DFT results

We ran HSE06 ΔSCF on a Si atom (bonded to 3 O at 1.62 to 1.63 Å and 1 Si at 2.33 Å; 0.5 Å into the Si from the interface) in a stack of SiO2 film on the Si(001) substrate in model 3 (remark: atoms' shifts narrowly missed their lab check; one small model of the interface; the frozen core made Si's shifts 12% too large in test molecules) and found that its core-level Si 2p binding-energy shift (relative to the mean line inside the Si) is 2.18 eV.
When S on the F site (S_{F}) in alpha-calcium fluoride (Δμi = 0 for all elements, relative to the elemental phases) is calculated with hybrid DFT (HSE06) (remark: an unsure finite-size correction; not checked against measurements), the formation energy with Fermi level at valence band top (charge +5) is -4.15 eV.
We ran rev-vdW-DF2 on the elementary step CH3NC* → CH2NC* + H* at the Co/Si-terminated (100) surface of CoSi (remark: this method missed its lab check) and found that its activation barrier from the adsorbed reactant is 1.05 eV.
We ran HSE06 ΔSCF on a Si atom (bonded to 3 Si at 2.33 to 2.37 Å; 2.3 Å from the defect's centre; 2.6 Å into the Si0.75Ge0.25 from the interface) at a Si vacancy (charge -2; 4.5 Å into the Si0.75Ge0.25 from the interface) in a stack of SiO2 on Si0.75Ge0.25(110) pseudomorphic to Si (remark: atoms' shifts narrowly missed their lab check; one small model of the interface; the frozen core made Si's shifts 12% too large in test molecules) and found that its core-level Si 2p binding-energy shift (relative to the mean line inside the Si0.75Ge0.25 without the defect) is -1.52 eV.
When Ir on Al's site in alpha-Al2O3 (R-3c) (net spin 1 μB at charge -3 and 0 μB at charge -4) is calculated with DD-r2SCAN (remark: one charge is never the lowest (negative U); an unsure charge correction; one vibration describes it poorly; such barriers missed their lab check, and real ones can be far lower), the classical capture barrier from the configuration-coordinate curves (electron capture at charge -3) is 0.17 eV and the Marcus capture barrier (electron capture at charge -3) is 0.03 eV.
We ran RPBE//rev-vdW-DF2 on SiCl2OCH(CH2N(CH3)2)(CH3) adsorbed on Ni/Si-terminated NiSi(010) (axes b < a < c) (remark: the same calculation in rev-vdW-DF2 missed its lab check; the surface itself rearranges) and found that its formation energy (against CH4(g), NH3(g), H2O(g), SiH4(g), HCl(g) and H2(g)) is 3.03 eV.
When N_ad on NiAl(110) (mixed Al/Ni termination) (1.4 N/nm², most stable site) is calculated with rev-vdW-DF2 (remark: this method missed its lab check on pure metals), the adsorption energy (N taken from gaseous NH3 minus 3/2 H2, negative if exothermic) is 0.46 eV.
We ran DFT (r2SCAN) on a Zn atom (bonded to 4 O; 3.53 Å from the defect) at an O vacancy holding one H (charge +1; as H on metal; the missing O was bonded to 1 In, 1 Ga and 2 Zn; nearest metals In at 1.9 Å, Zn at 2.0 Å, Zn at 2.1 Å, Ga at 2.2 Å and Ga at 3.6 Å) in amorphous 2:1:1 indium-gallium-zinc oxide (remark: such values missed their lab check; a learned potential made the glass) and found that its quadrupole coupling C_Q of ⁶⁷Zn is 24.3 MHz and its field-gradient asymmetry η is 0.81.
When B on C's site next to a vacancy of C in 4H-SiC (P63mc) (4H polytype, charge 0, spin 1/2, on the quasi-cubic site of C and the quasi-cubic site of C, about C1 symmetry, nucleus: Si with 2 C at 1.87 Å and 1 B at 1.92 Å, 3.23 Å from the atom with the most spin) is calculated with hybrid DFT (HSE06), the net spin on the atom (in its Voronoi cell) is 0.113 electrons, the net s spin on the atom (in its PAW sphere) is 0.010 electrons, the net p spin on the atom (in its PAW sphere) is 0.028 electrons and the net d spin on the atom (in its PAW sphere) is 0.008 electrons.
When H at an interstitial site (H_{i}) in diamond-cubic germanium (Fd-3m) (total spin moment of 1 μB in the 0 charge state and 0 μB in the -1 charge state, with a metastable structure in the 0 charge state) is calculated with HISS (remark: one charge is never the lowest (negative U); from an extrapolated curve; such barriers missed their lab check, and real ones can be far lower), the classical capture barrier from the configuration-coordinate curves (electron capture at charge 0) is 0.31 eV and the classical capture barrier from the configuration-coordinate curves (hole capture at charge -1) is 0.02 eV.
We ran LAK on Li2AuIn (F-43m) (remark: not checked against measurements) and found that its product ρλ of resistivity and mean free path (constant mean free path) is 9.80 ×10⁻¹⁶ Ω m².
When the etch step *CuI + *I → CuI2(g) (the Cu is an adatom, and takes I from the terrace) on Cu(100) with a terrace I coverage of 3.9 nm⁻² (cell area 1.01 nm²) is calculated with RPBE//r2SCAN+rVV10 (remark: not checked against measurements), the activation barrier is 0.00 eV and the reverse barrier (from the adsorbed products) is 0.04 eV.
When the gas-phase dissociative ionization e⁻ + SbOCl2 → SbOCl⁺ + Cl + 2 e⁻ is calculated with CCSD(T)//ωB97X-D3(BJ) (remark: not checked against measurements), the thermochemical threshold energy at 0 K is 11.66 eV.
When the reaction CH3* + H* → CH4(g) (recombinative desorption) at two bonded surface atoms (Al-CH3 and N-H) on otherwise unpassivated GaN(10-10) surface (surface supercell of 1.32 nm²) is calculated with transition-state theory on ωB97M-V//r2SCAN+rVV10 (remark: r2SCAN+rVV10 missed its lab check on barriers), the log10 of the rate constant of crossing the barrier in s⁻¹ (700 °C) is 2.5, the log10 of the rate constant of crossing the barrier in s⁻¹ (900 °C) is 4.3 and the log10 of the rate constant of crossing the barrier in s⁻¹ (1100 °C) is 5.6.
When MgZn2-type KNa2 (structure optimized with r2SCAN) is calculated with LAK (remark: a lower, magnetic state may exist), the product ρλ of resistivity and mean free path (constant mean free path, along a) is 23.4 ×10⁻¹⁶ Ω m², the product ρλ of resistivity and mean free path (constant mean free path, along c) is 22.7 ×10⁻¹⁶ Ω m² and the product ρλ of resistivity and mean free path (constant mean free path, from the conductivity's mean over directions) is 23.2 ×10⁻¹⁶ Ω m².
We ran r2SCAN+rVV10 on Ta(NMe2)5 adsorbed on TiN(111), with a full layer of O in the places of the next N, and H on one O in three (coverage 0.62 × 10¹⁴ cm⁻², molecular state) (remark: not checked against measurements; an idealized termination; at best metastable, as a reacted form is lower in r2SCAN+rVV10) and found that its adsorption energy (negative if bound) is -1.00 eV.